monoclinic MnAl₂Cl₈ (manganese aluminum chloride) in C2/c
functional: r2SCAN+U+rVV10
largest on-site spin moment (sphere-integrated): 4.50 μB

tetragonal Cr-Pt-Al compound CrPt₉Al₂ in P4/mmm
functional: r²SCAN
largest on-site spin moment (sphere-integrated): 3.14 μB

monoclinic Rb₂LaCeTe₄ (rubidium lanthanum cerium telluride) in P2/m
functional: r2SCAN+rVV10
largest on-site spin moment (sphere-integrated): 1.05 μB

Cu3AuF8 in P-1
functional: r2SCAN+U
largest on-site spin moment (sphere-integrated): 0.80 μB

tetragonal FePd₅As (iron palladium arsenide) in P4/mmm
functional: r²SCAN
largest on-site spin moment (sphere-integrated): 3.66 μB

orthorhombic Y-Mn-Ga compound YMnGa₄ in Cmcm
functional: r²SCAN
largest on-site spin moment (sphere-integrated): 3.34 μB

haradaite (SrVSi₂O₇)
functional: r2SCAN+U
largest on-site spin moment (sphere-integrated): 0.72 μB

tetragonal Ba₂MnF₆ (barium manganese fluoride) in I4/mmm
functional: r2SCAN+U
largest on-site spin moment (sphere-integrated): 4.17 μB

Cu4NiS4 in I-42m
functional: r²SCAN
largest on-site spin moment (sphere-integrated): 0.83 μB

orthorhombic Ni₂GaO₂(BO₃) in Pbam
functional: r2SCAN+U
largest on-site spin moment (sphere-integrated): 1.70 μB
mean spin-splitting energy over the uppermost 1 eV of the occupied bands: 0.008 eV
avg. spin splitting (CBM to CBM + 1 eV): 0.003 eV
energy of the lowest competing magnetic order relative to the lowest altermagnetic order: 0.8 meV per magnetic atom

tetragonal FeTaNbO₆ (iron tantalum niobium oxide) in P4₂nm
functional: r2SCAN+U
largest on-site spin moment (sphere-integrated): 3.49 μB
energy of the lowest competing magnetic order relative to the lowest altermagnetic order: -4.6 meV per magnetic atom

orthorhombic Mn-Ir-Al compound MnIr₄Al₃ in Pmmm
functional: r²SCAN
largest on-site spin moment (sphere-integrated): 3.79 μB

monoclinic Na₃Ce₂AcTe₆ (sodium cerium actinium telluride) in C2/m
functional: r2SCAN+rVV10
largest on-site spin moment (sphere-integrated): 1.05 μB

orthorhombic La-Co-Zn compound La₃Co₂Zn₃ in Cmcm
functional: r²SCAN
largest on-site spin moment (sphere-integrated): 1.42 μB
energy of the lowest competing magnetic order relative to the lowest altermagnetic order: -28 meV per magnetic atom

tetragonal Co-Cu-Ga compound CoCuGa₂ in P4/mmm
functional: r²SCAN
largest on-site spin moment (sphere-integrated): 0.99 μB

rhombohedral CaCrTi(PO₄)₃ in R3c
functional: r2SCAN+U
largest on-site spin moment (sphere-integrated): 2.39 μB
mean spin-splitting energy over the uppermost 1 eV of the occupied bands: 0.002 eV
avg. spin splitting (CBM to CBM + 1 eV): 0.001 eV
energy of the lowest competing magnetic order relative to the lowest altermagnetic order: 0.5 meV per magnetic atom

monoclinic KMn(SO₄)₂ in C2/m
functional: r2SCAN+U
largest on-site spin moment (sphere-integrated): 3.45 μB

orthorhombic Hf-Ti-In compound Hf₂Ti₃In in Pmc2₁
functional: r²SCAN
largest on-site spin moment (sphere-integrated): 0.84 μB
energy of the lowest competing magnetic order relative to the lowest altermagnetic order: -2.6 meV per magnetic atom

monoclinic Fe₂TcBr₈ (iron technetium bromide) in C2/m
functional: r2SCAN+U+rVV10
largest on-site spin moment (sphere-integrated): 3.51 μB

orthorhombic Mn-Fe-Zn compound Mn₂FeZn in Pmm2
functional: r²SCAN
largest on-site spin moment (sphere-integrated): 3.62 μB

SrLaMnSbO6 in Pc
functional: r2SCAN+U
largest on-site spin moment (sphere-integrated): 4.21 μB
energy of the lowest competing magnetic order relative to the lowest altermagnetic order: -0.2 meV per magnetic atom

orthorhombic Gd₂OSe₂ in Pnma
functional: r²SCAN
largest on-site spin moment (sphere-integrated): 6.87 μB
mean spin-splitting energy over the uppermost 1 eV of the occupied bands: 0.010 eV
avg. spin splitting (CBM to CBM + 1 eV): 0.003 eV
energy of the lowest competing magnetic order relative to the lowest altermagnetic order: 0.1 meV per magnetic atom

V5Ni4Pt in P4/mmm
functional: r²SCAN
largest on-site spin moment (sphere-integrated): 0.73 μB

monoclinic Ni-Cu-Ga compound Ni₄CuGa in C2/m
functional: r²SCAN
largest on-site spin moment (sphere-integrated): 0.27 μB

monoclinic La-Y-Sc compound LaY₃Sc in C2/c
functional: r²SCAN
largest on-site spin moment (sphere-integrated): 0.33 μB
energy of the lowest competing magnetic order relative to the lowest altermagnetic order: -3.0 meV per magnetic atom

triclinic TlAg₂OsCl₈ (thallium silver osmium chloride) in P1̄
functional: r2SCAN+rVV10
largest on-site spin moment (sphere-integrated): 1.36 μB

tetragonal Ti-Cu-In compound Ti₂Cu₂In in P4/mbm
functional: r²SCAN
largest on-site spin moment (sphere-integrated): 0.47 μB
energy of the lowest competing magnetic order relative to the lowest altermagnetic order: -3.6 meV per magnetic atom

tetragonal Ti-Nb-Sn compound Ti₄Nb₃Sn in P4/mmm
functional: r²SCAN
largest on-site spin moment (sphere-integrated): 0.81 μB

InCrTeO6 in P-31c
functional: r2SCAN+U
largest on-site spin moment (sphere-integrated): 2.41 μB

ZrCrPt6 in P4/mmm
functional: r²SCAN
largest on-site spin moment (sphere-integrated): 3.36 μB

tetragonal Sr₂MnSnO₆ (strontium manganese tin oxide) in P4/mmm
functional: r2SCAN+U
largest on-site spin moment (sphere-integrated): 2.57 μB

MgCrF6 in P312
functional: r2SCAN+U
largest on-site spin moment (sphere-integrated): 1.64 μB